First-principles data

| formula | space group | measured | theory | result |
|---|---|---|---|---|
| monoclinic LiBe(BH4)H2 | Cc | - | PBE | magnetic moment 0.0 μB per atom |
| rhombohedral TbRuAl4Ge2 | R-3m | - | r2SCAN | calculated density 5.60 g/cm^3; E_compound − E_competing phases 66 meV per atom; DOS at the Fermi level 0.17 per eV per atom |
| monoclinic ReGa2Ge | P21/c | - | PBE | calculated density 8.83 g/cm^3; E_compound − E_competing phases -29 meV per atom; cohesive energy of the solid 4.30 eV atom⁻¹ |
| orthorhombic KBiTi2O6 | Pmma | - | PBEsol | ΔEf -2.5 eV atom⁻¹ |
| tetragonal LaRu2P2 | I4/mmm | - | r2SCAN | mean atomic volume 18 Å³/atom |
| Sr3Mn2As2F4 | R-3m | - | r2SCAN | calculated density 4.65 g/cm^3; cohesive energy of the solid 4.62 eV atom⁻¹ |
| monoclinic WSbO5F | Cc | - | r2SCAN | ΔEf -2.0 eV atom⁻¹ |
| monoclinic KNbI3 | C2/m | - | r2SCAN+rVV10 | mean atomic volume 34 Å³/atom |
| TlInI2 | Amm2 | - | optB86b-vdW | reaction energy for release of solid iodine 0.97 eV per I atom |
| orthorhombic LiCa2CuN2 | Pmmm | - | r2SCAN | magnetic moment 0.0 μB per atom |
| triclinic K2UTcO6 | P-1 | - | r2SCAN | calculated density 5.31 g/cm^3; E_compound − E_competing phases 110 meV per atom; cohesive energy of the solid 5.46 eV atom⁻¹ |
| triclinic Tl2SiS3 | P-1 | density = 5.57 g/cm³ (triclinic, calculated from lattice parameters, X-ray) | PBE | calculated density 5.05 g/cm^3; E_compound − E_competing phases -27 meV per atom; cohesive energy of the solid 3.56 eV atom⁻¹ |